Calculated properties

1. ordered PbS$_{0.2}$Se$_{0.4}$Te$_{0.4}$ [R3m, #160]: DFT-r2SCAN formation energy -0.6 eV per atom
2. ordered Si$_{0.5}$Sn$_{0.5}$ [P6$_{3}$mc, #186], -2% (0001) biaxial strain: DFT (LDA) volume 26 Å³ per atom